We ran B3LYP-D4/C-PCM with 12 explicit outer waters on [SiF4(OH)2]²⁻ in aqueous solution (singlet state, octahedral geometry) and found that its average Si–F bond length is 1.726 angstrom, its average Si–O distance to the hydroxo ligands is 1.768 angstrom, its number of hydrogen bonds accepted from the solute by outer-shell water molecules is 1 and its number of H-bonds accepted from outer-shell waters is 7.